TiNbRu₂ in Fm3̄m
functional: r2SCAN meta-GGA
electronic density of states near the Fermi level (within about 0.2 eV): 0.972 states/eV per atom
⟨vF⟩: 3.159 10⁵ m/s

CuGaSSe in Cc, (0 1 0) face, d_slab = 7.7 Å
functional: DFT (PBEsol)
VBM depth below vacuum: 5.3 eV

Si in C2/m, (1 1 0) face, 6.5 Å layer with hydrogen surface passivation
functional: DFT (PBEsol)
VBM depth below vacuum: 5.2 eV

MoO₃-II, nitrogen dopant on an oxygen site (N_O) (site 2 of 3), 1 out of 24
functional: r2SCAN meta-GGA
remark: doubtful: it includes the strain energy of another functional's geometry
substitutional energy: 4.5 eV

AuCu₃Sn₄ in C2/m
functional: PET-OMat-S (machine-learned potential)
remark: without LO-TO splitting
highest Γ-point phonon frequency: 211 1/cm

Ag₄AlGa₃O₄Se₄ in R3m
functional: PBE+D3(BJ)
theoretical energy gap: 0.0 eV

LaAl₂GaO₆ in R3
functional: r2SCAN meta-GGA
heat of formation: -3.0 eV/atom

Hf₄ZrC₅ in C2/m, (1 0 0) face, d_slab = 9.4 Å
functional: DFT (PBEsol)
surface energy: 4.2 J/m2

VPtSi, slab model of the (110) surface, roughly 8 angstroms thick, using the ordered phase's crystallographic axes
functional: RPBE
total magnetic moment per atom: 0.3 μB per atom

MgCd₂ZnS₂O₂ in Amm2, (1 1 0) face, d_slab = 3.5 Å
functional: DFT (PBE)
VBM depth below vacuum: 5.8 eV

Cd₂HgZn₂Se₄S in Cm
functional: Stillinger-Weber (force field)
volume per atom: 25 Å3/atom

Cd₂SSe in R3m, neutral sulfur antisite on the selenium site (S_Se), pure-element reservoirs, 28-atom supercell
functional: PBE+D3
remark: doubtful: it includes the strain energy of another functional's geometry
ΔEf: -0.3 eV